Calculated properties

Q: What does PBEsol give for a neutral Li interstitial in cubic Fe$_4$MnCuO$_8$ (#216) (28-atom simulation cell)?
A: The density of states within about 0.4 eV of the Fermi energy is 0.728 states/eV per atom, the spin polarization near the Fermi level is -73.57 %, the net spin magnetization integrated over the cell is 19 μ_B and the largest on-site spin moment is 3.549 μ_B.

Q: What does PBEsol give for a neutral C interstitial in tetragonal Ir$_2$BaB$_2$ (#139) (25-atom simulation cell)?
A: The density of states within about 0.4 eV of the Fermi energy is 0.323 states/eV per atom.

Q: What does PBEsol give for Te on the S site in Nb$_2$SC MAX phase (#194) (1 in every 8 substituted)?
A: The density of states within about 0.4 eV of the Fermi energy is 0.448 states/eV per atom.

Q: What does PBEsol give for Cu on the Ni site (next to 6 Ni, 3 Pd and 3 Pt) in rhombohedral Ni$_4$Pd$_2$Pt (#160) (25% Cu doping)?
A: The density of states within about 0.4 eV of the Fermi energy is 1.262 states/eV per atom, the spin polarization near the Fermi level is -55.72 %, the net spin magnetization integrated over the cell is 2.81 μ_B and the largest on-site spin moment is 0.808 μ_B.

Q: What does r2SCAN+SOC give for cubic CrMoNbTa (#216)?
A: The density of states within about 0.4 eV of the Fermi energy is 0.921 states/eV per atom.

Task: estimate the HISS result for Ga on the Al site (14-fold site) in cubic Al$_2$Fe (#227) (1 in every 16 substituted).
Answer: density of states within about 0.4 eV of the Fermi energy 0.230 states/eV per atom, spin polarization near the Fermi level 22.89 %, net spin magnetization integrated over the cell 13.44 μ_B and largest on-site spin moment 2.204 μ_B

Task: estimate the EV93 result for the neutral Al vacancy (site 3 of 5) in tetragonal Al$_{12}$GaZn$_3$ (#123) (32-atom simulation cell).
Answer: density of states within about 0.4 eV of the Fermi energy 0.384 states/eV per atom

Task: estimate the PBEsol result for the neutral Ti vacancy in tetragonal ZnRhRuTi (#99) (32-atom simulation cell).
Answer: density of states within about 0.4 eV of the Fermi energy 0.718 states/eV per atom

Task: estimate the r2SCAN+SOC result for WPt5 (Cmmm).
Answer: density of states within about 0.4 eV of the Fermi energy 0.809 states/eV per atom

Q: What does PBEsol give for tetragonal PtNiCo$_8$Pd$_2$Cu$_4$ (#139)?
A: The density of states within about 0.4 eV of the Fermi energy is 1.203 states/eV per atom, the spin polarization near the Fermi level is -69.67 %, the largest on-site spin moment is 1.707 μ_B and the alloy formation enthalpy from the P4/mmm parent compounds Cu$_2$PdCo$_4$Ni and Cu$_2$PdCo$_4$Pt is 0.892 meV/atom.

Q: What does r2SCAN give for tetragonal Cu$_2$PdY$_3$ (#123)?
A: The density of states within about 0.4 eV of the Fermi energy is 0.664 states/eV per atom.

Task: estimate the rev-vdW-DF2 result for Pd on the Al site (site 2 of 2) in D022 titanium trialuminide (1 in every 27 substituted).
Answer: density of states within about 0.4 eV of the Fermi energy 0.552 states/eV per atom